Simulation summary

formula	system	functional	remark	slab excess energy over the bulk crystal and isolated NH3 and H2O at 0 K, divided by the combined area of both faces [J/m²]	relative energy ΔE with the bulk m-phase (P21/c) and isolated NH3 and H2O at 0 K as reference states [meV per cation]
slab model of the cubic ZrO2 (111) surface (Fm-3m, free-standing, 5 cation layers)	with 2 × (O replaced by NH) on each face per 45 Å² cell	LDA on r2SCAN+rVV10 geometries	not checked against measurements; the film left that phase as it relaxed, and what it became depends on the search	1.889	621.9